Calculated properties

[r²SCAN+rVV10] bare TiN(100) surface, reaction MoO2Cl2 → MoO2Cl2* (between the inhibitors) at a full inhibitor layer of butylamine (bound by BuNH2 → C4H10N* + ½ H2; 5.6 per nm²), in-plane cell area 1.78 nm² (remark: not checked against measurements; the top may be a constrained point on the way into the layer): transition-state energy (relative to the separated reactants) = -0.45 eV, activation barrier (from the adsorbed state) = 0.21 eV
[scalar-relativistic r²SCAN] isolated neutral K–Rb diatomic system, for the lowest-energy unrestricted determinant found: net number of unpaired spins (0.25 Å apart) = 0.00, net number of unpaired spins (0.3 Å apart) = 0.00, net number of unpaired spins (0.35 Å apart) = 0.00, net number of unpaired spins (0.4 Å apart) = 2, net number of unpaired spins (0.45 Å apart) = 0.00, net number of unpaired spins (0.5 Å apart) = 0.00
[PBEsol ΔSCF on r²SCAN+rVV10 geometries] bare Ru(0001), Ru atom (bonded to 8 C) of intact adsorbed RuCpEt(CO)2, coverage 0.99 per nm² (remark: not checked against measurements; at best metastable, as a reacted form is lower; less sure for a transition metal in a compound): core-level Ru 3d5/2 binding-energy shift (relative to Ru bonded to 8 C in gaseous RuCpEt(CO)2, after adding the adsorbate-free surface's work function) = -1.37 eV
[ωB97M-V//ωB97X-D3(BJ)] the gas-phase dissociative electron attachment e⁻ + Co(O)H2 → Co(O)H⁻ + H (remark: not checked against measurements; unsure, as CCSD(T) disagrees; the double hybrid and the other functionals disagree; a species has a lower, rearranged form; the neutral has a lower form): thermochemical threshold energy at 0 K = -1.02 eV
[LAK with a full core hole on r²SCAN geometries] amorphous In2O3, O atom (neighbours In at 2.07 Å (which has 5 O), In at 2.08 Å (6 O), In at 2.10 Å (5 O); 2.94 Å from the defect) at an O vacancy (charge +2; the missing O was bonded to 3 In; nearest metals In at 2.4 Å, In at 2.6 Å, In at 2.8 Å, In at 3.8 Å and In at 3.9 Å), 1 eV broadening, energy scale calibrated to ZnO's measured peak (remark: such values missed their lab check; a learned potential made the glass): onset of the O K-edge absorption (where the cross-section reaches 0.25 Mb) = 530.82 eV, centroid of the O K-edge absorption (over 528 to 548 eV) = 538.19 eV, peak energy of the O K-edge absorption (1st of 3 peaks) = 532.6 eV, peak energy of the O K-edge absorption (2nd of 3 peaks) = 535.3 eV, peak energy of the O K-edge absorption (3rd of 3 peaks) = 539.6 eV
[r²SCAN molecular dynamics] Si(111), with one F on each top Si atom, recoil ejection of SiF from the surface, kick along the outward normal to the group SiF as a whole, which has 3 Si-Si bonds to the surface and whose Si lies 1.61 Å below the highest atom, 1.15 nm² cell at 0 K, one trajectory after a recoil of 7.628 eV: gain in potential energy (at 114.57 fs) = 6.30 eV
[transition-state theory on r²SCAN+rVV10] pristine Cu(111), HfCl4 adsorbed on a full inhibitor layer of butanethiol (bound by BuSH → C4H9S* + ½ H2; 6.1 per nm²), less one molecule per cell,, in-plane cell area 1.48 nm², pressure of the gas 10 Pa (remark: not checked against measurements; with estimated vibrations): log10 of the equilibrium fractional coverage by the intact molecule, ignoring reactions (250 °C) = -8.5
[harmonic transition-state theory on optB88-vdW//rev-vdW-DF2] SiH3SiH2* → SiH3* + SiH2* on W(110) (remark: the same calculation in rev-vdW-DF2 missed its lab check on barriers; an adsorbate has partly split; the path may rise further; the barrier may be far too high, as the path may not begin at the reactant's lowest pose; only an estimate, as no saddle converged; further bonds break past the saddle): log10 of the forward rate constant in s⁻¹ (200 °C) = -7.3, log10 of the forward rate constant in s⁻¹ (300 °C) = -3.6, log10 of the forward rate constant in s⁻¹ (400 °C) = -0.9